First-principles data

SrHfMo2P6 (Pma2), +1.5% biaxial strain in the (001) plane, other dimensions held by GGA-PBEsol => average nearest-neighbor distance 2.501 Å, shortest center-to-vertex distance in the Sr coordination polyhedron 3.000 Å, d$_{max}$ from Sr to its first coordination shell 3.344 Å
WCrO$_6$ (P4cc), on the lattice of WMoO6 by GGA-PBEsol (remark: doubtful) => average nearest-neighbor distance 1.745 Å, Cr-site bond length averaged over the 5 nearest neighbours 1.765 Å